Task: estimate the hybrid DFT (HSE06) result for CaMnInCl$_5$ (space group C2/c).
Answer: calculated band gap 4.44 eV

Q: What does DFT (r2SCAN) give for Tm$_5$Pt$_3$ (space group P6$_3$/mcm) (remark: 4f levels left out)?
A: The calculated band gap is 0.00 eV.

Q: What does DFT (r2SCAN) give for Y$_2$PdCu (space group P4/mmm)?
A: The calculated band gap is 0.00 eV.

Task: estimate the hybrid DFT (HSE06) result for SrFe$_2$PN (space group Cmcm).
Answer: calculated band gap 0.00 eV